{"compound": "TaRuCo", "space_group": "P63/mmc", "system": "(10-10) surface, 3.6 Å film", "method": "DFT (r2SCAN)", "work function [eV]": 4.2}
{"compound": "strontium palladium antimonide SrPdSb", "space_group": "I41md, No. 109", "system": "(100) surface plane, film 6.7 angstroms in thickness", "method": "DFT (PBEsol)", "work function [eV]": 3.5}
{"compound": "lithium iridium oxide Li4IrO5", "space_group": "I4/m, No. 87", "system": "(001) surface plane, film 7.8 angstroms in thickness", "method": "DFT (r2SCAN)", "work function [eV]": 4.8}
{"compound": "LaPdIn2", "space_group": "Cmcm", "system": "(001) surface, 11.2 Å film", "method": "mBEEF", "work function [eV]": 4.0}
{"compound": "HfTiN2", "space_group": "Pmmn", "system": "(010) surface, 6.6 Å film", "method": "DFT (PBEsol)", "work function [eV]": 2.5}
{"compound": "orthorhombic NiGe", "space_group": "Pnma", "system": "(010) surface, 5.1 Å film", "method": "DFT (LDA)", "work function [eV]": 4.8}
{"compound": "MgCo3Al2 intermetallic", "system": "(110) film, ~8 Å thick, outermost Al replaced by Ga", "method": "hybrid DFT (HSE06)", "remark": "doubtful", "work function [eV]": 4.0}
{"compound": "BaAuGa2 intermetallic", "space_group": "R-3m, No. 166", "system": "(11-20) surface plane, film 8.8 angstroms in thickness", "method": "hybrid DFT (HSE06)", "work function [eV]": 2.9}
{"compound": "VPdAu intermetallic", "space_group": "I4mm, No. 107", "system": "(110) surface plane, film 5.8 angstroms in thickness", "method": "DFT (r2SCAN)", "work function [eV]": 4.7}
{"compound": "TaPtS2Se2", "system": "sheet", "method": "SOGGA", "remark": "doubtful", "work function [eV]": 4.7}
{"compound": "W2Fe3P", "space_group": "P63/mmc", "system": "(10-10) surface, 4.1 Å film", "method": "hybrid DFT (HSE06)", "work function [eV]": 4.8}
{"compound": "CoAg3Cu2", "space_group": "C2/m", "system": "(110) surface, 10.3 Å film", "method": "DFT (PBEsol)", "work function [eV]": 4.4}
{"compound": "zirconium palladium selenide Zr6PdSe2", "system": "(10-10) film, film thickness ~13 Å, plane indexed on the ordered lattice, Hf replacing the outermost Zr atoms", "method": "MS-B86bl", "work function [eV]": 3.5}
{"compound": "(311) L12 Pd3Cu surface", "system": "film 11.5 angstroms in thickness", "method": "DFT (PBEsol)", "work function [eV]": 5.0}
{"compound": "Zr6CO2", "system": "(10-10) film, about 15 Å thick (on the ordered crystal's own axes), with Se for the outermost O", "method": "hybrid DFT (HSE06)", "work function [eV]": 3.6}
{"compound": "(11-20) ordered Mg0.25Zn0.75Rh surface", "space_group": "R-3m, No. 166", "system": "film 10.6 angstroms in thickness", "method": "r2SCAN+rVV10", "work function [eV]": 4.8}
{"compound": "(111) L12 CrPt3 surface", "system": "film 8.9 angstroms in thickness", "method": "hybrid DFT (HSE06)", "remark": "doubtful", "work function [eV]": 5.2}
{"compound": "SrMg2Ir2 intermetallic", "system": "(100) film, film thickness ~11 Å, plane indexed on the ordered lattice, Rh replacing the outermost Ir atoms", "method": "TASK", "work function [eV]": 3.3}
{"compound": "magnesium yttrium nickel silicide MgYNi2Si2", "space_group": "P-3m1, No. 164", "system": "(11-20) surface plane, film 4.0 angstroms in thickness", "method": "DFT (PBEsol)", "work function [eV]": 4.0}
{"compound": "AuAg4 intermetallic", "system": "(001) film, thickness ≈ 10 Å, indexed as {100} in the underlying cubic cell, Cu substituted for the outermost Ag", "method": "HSE12+SOC", "work function [eV]": 3.9}
{"compound": "VMnGa intermetallic", "space_group": "I4mm, No. 107", "system": "(110) surface plane, film 12.6 angstroms in thickness", "method": "DFT (r2SCAN)", "work function [eV]": 4.7}
{"compound": "Pd5AgZn4 intermetallic", "space_group": "P4/mmm, No. 123", "system": "(101) surface plane, film 11.4 angstroms in thickness", "method": "hybrid DFT (HSE06)", "remark": "doubtful", "work function [eV]": 4.0}
{"compound": "(11-20) HfNbCSn surface", "space_group": "P-3m1, No. 164", "system": "film 6.5 angstroms in thickness", "method": "r2SCAN+SOC", "work function [eV]": 3.7}
{"compound": "(0001) gold surface", "space_group": "R-3m, No. 166", "system": "film 21.4 angstroms in thickness", "method": "optPBE-vdW", "remark": "doubtful", "work function [eV]": 5.4, "experiment": "Au (Fm-3m): work function = 5.31 eV (photoelectric)"}